Relaxed structures from a DFT study of CH2C adsorbed on Al/Rh-terminated RhAl(110) precovered with 15.8 Al per nm²

They can include metastable forms and reference structures, such as a clean host or a free molecule. Learned potentials proposed many of the starting structures, and made any amorphous part.

A slab (Al48C2H2Rh32), relaxed in rev-vdW-DF2 with the first 32 atoms held:
84
Lattice="10.3569 0 0 -3.4523 9.7646 0 0 0 25" pbc="T T F"
Rh 0.863 1.221 6
Al 3.452 1.221 6
Rh 6.042 1.221 6
Al 8.631 1.221 6
Al 0 3.662 6
Rh 2.589 3.662 6
Al 5.178 3.662 6
Rh 7.768 3.662 6
Rh -0.863 6.103 6
Al 1.726 6.103 6
Rh 4.315 6.103 6
Al 6.905 6.103 6
Al -1.726 8.544 6
Rh 0.863 8.544 6
Al 3.452 8.544 6
Rh 6.042 8.544 6
Al 0 0 8.114
Rh 2.589 0 8.114
Al 5.178 0 8.114
Rh 7.768 0 8.114
Rh -0.863 2.441 8.114
Al 1.726 2.441 8.114
Rh 4.315 2.441 8.114
Al 6.905 2.441 8.114
Al -1.726 4.882 8.114
Rh 0.863 4.882 8.114
Al 3.452 4.882 8.114
Rh 6.042 4.882 8.114
Rh -2.589 7.324 8.114
Al 0 7.324 8.114
Rh 2.589 7.324 8.114
Al 5.179 7.324 8.114
Rh 0.844 1.21 10.227
Al 3.448 1.219 10.242
Rh 6.047 1.222 10.229
Al -0.001 3.634 10.217
Rh 7.763 3.647 10.213
Rh 2.611 3.658 10.181
Rh -0.869 6.114 10.192
Al 1.749 6.131 10.203
Rh 4.327 6.111 10.231
Rh 6.04 8.533 10.241
Rh 0.85 8.554 10.221
Al 8.635 1.208 10.271
Al 5.186 3.661 10.261
Al 6.912 6.095 10.263
Al -1.729 8.535 10.271
Al 3.454 8.548 10.261
Al -1.649 4.836 12.212
Rh 0.901 4.898 12.238
Al 5.174 0.007 12.29
Al 6.945 2.415 12.315
Al 1.738 2.474 12.262
Al 3.497 4.875 12.288
Al 0.004 7.292 12.338
Al 5.222 7.279 12.323
Al 6.913 9.701 12.331
Rh 2.539 0.035 12.432
Rh 4.27 2.456 12.415
Rh 2.55 7.356 12.434
Rh -0.828 2.422 12.538
Rh 6.09 4.848 12.485
Rh -2.569 7.269 12.493
Rh 4.311 9.762 12.466
Al 0.226 3.908 14.384
Al 2.099 5.825 14.444
Al 3.883 0.925 14.544
Al 5.596 3.16 14.55
Al 7.616 5.543 14.554
Al 3.96 8.052 14.553
Al -1.29 8.356 14.551
Al 1.283 1.195 14.743
Al 9.148 0.45 14.774
Al 6.559 0.717 14.799
Al 2.994 3.362 14.839
Al 4.889 5.603 14.813
Al 8.222 2.804 14.911
Al 1.428 8.312 14.858
Al 6.539 7.776 15.028
C -1.308 4.511 15.587
Al -0.107 6.287 15.873
C -1.06 4.997 17.028
H -0.458 4.316 17.645
H 8.412 5.349 17.576

A slab (Al48C2H2Rh32), relaxed in rev-vdW-DF2 with the first 32 atoms held:
84
Lattice="10.3569 0 0 -3.4523 9.7646 0 0 0 25" pbc="T T F"
Rh 0.863 1.221 6
Al 3.452 1.221 6
Rh 6.042 1.221 6
Al 8.631 1.221 6
Al 0 3.662 6
Rh 2.589 3.662 6
Al 5.178 3.662 6
Rh 7.768 3.662 6
Rh -0.863 6.103 6
Al 1.726 6.103 6
Rh 4.315 6.103 6
Al 6.905 6.103 6
Al -1.726 8.544 6
Rh 0.863 8.544 6
Al 3.452 8.544 6
Rh 6.042 8.544 6
Al 0 0 8.114
Rh 2.589 0 8.114
Al 5.178 0 8.114
Rh 7.768 0 8.114
Rh -0.863 2.441 8.114
Al 1.726 2.441 8.114
Rh 4.315 2.441 8.114
Al 6.905 2.441 8.114
Al -1.726 4.882 8.114
Rh 0.863 4.882 8.114
Al 3.452 4.882 8.114
Rh 6.042 4.882 8.114
Rh -2.589 7.324 8.114
Al 0 7.324 8.114
Rh 2.589 7.324 8.114
Al 5.179 7.324 8.114
Rh 0.855 1.217 10.218
Al 3.467 1.239 10.211
Rh 6.059 1.221 10.225
Rh 7.776 3.646 10.235
Rh 2.579 3.665 10.213
Al 5.189 3.664 10.248
Rh -0.88 6.093 10.224
Al 1.738 6.109 10.234
Rh 4.34 6.112 10.23
Al -1.728 8.512 10.221
Rh 0.881 8.545 10.189
Rh 6.037 8.537 10.193
Al 8.647 1.207 10.274
Al 0.004 3.641 10.267
Al 6.93 6.103 10.31
Al 3.47 8.539 10.262
Al 0.017 7.366 12.242
Al -3.349 9.605 12.238
Rh 2.612 0.007 12.281
Al 6.969 2.377 12.312
Al 8.658 4.76 12.312
Al 3.464 4.899 12.266
Al 5.341 7.282 12.333
Al 1.78 9.757 12.279
Al 1.729 2.407 12.353
Rh 4.282 2.465 12.402
Rh 0.85 4.921 12.388
Rh 2.571 7.348 12.433
Rh 6.014 4.841 12.454
Rh 4.392 9.701 12.474
Rh -0.811 2.352 12.562
Rh -2.416 7.062 13.095
Al 3.839 0.959 14.432
Al 5.673 3.121 14.522
Al 0.36 3.633 14.529
Al 2.127 5.856 14.499
Al -1.528 8.883 14.479
Al 9.329 0.57 14.577
Al 3.953 8.03 14.561
Al 3.124 3.442 14.734
Al -0.489 6.178 14.673
Al 6.627 0.689 14.793
Al 7.353 5.222 14.769
Al 4.79 5.527 14.843
Al 1.334 8.3 14.893
Al 8.267 2.824 15.067
Al 6.463 7.556 15.378
Al 1.528 1.571 15.712
C -2.943 9.616 15.719
C 6.996 8.748 16.892
H -2.541 8.382 17.528
H 6.161 9.124 17.502
